Compound & Symmetry & Case & Functional & Closest P-Ti contact [Å] & Closest P-N contact [Å] & Shortest distance from P to any Ti site of the undistorted host lattice [Å] & Jump length λ of the phosphorus atom [Å] \\
\hline
NTi$_{2}$ & P4$_{2}$/mnm & phosphorus hopping between interstitial positions, stable site: P on an N site with the N kicked out, topmost saddle for [001] hopping, P surrounded by 6 Ti and 2 N & DFT-r2SCAN & 2.19 & 2.64 & 1.78 & 0.72 \\